Calculations on an O atom (bonded to 1 In, 2 Ga and 1 Zn; 3.96 Å from the defect) at interstitial H (charge -1; as H on metal; nearest metals Ga at 1.8 Å, Zn at 1.8 Å, Zn at 2.0 Å, Ga at 2.7 Å and In at 3.5 Å) in amorphous InGaZnO₄ quenched at 270 K/ps with LAK on r2SCAN geometries (remark: such values missed their lab check; a learned potential made the glass; usually not the lowest form at this charge) yield a ¹⁷O quadrupole coupling C_Q (eQV_zz/h) of -2.36 MHz.